Calculated properties

1. CsCl-type RuV, Ag substitutional on vanadium, substitution level 1/16: DFT (PBEsol) substitution energy 0.80 eV
2. 15R-silicon carbide, Zn substitutional on Si (site 3 of 5), substitution level 1/35: r2SCAN meta-GGA substitution energy 4.69 eV
3. monoclinic In2Zn3Ba2 (C2/m), Al substitutional on Zn (4-fold site), substitution level 1/12: DFT (PBEsol) substitution energy -0.02 eV
4. orthorhombic GaHf5 (Cmmm), Li substitutional on Ga, substitution level 1/6: mBEEF (remark: doubtful: it includes the strain energy of another functional's geometry) substitution energy 1.97 eV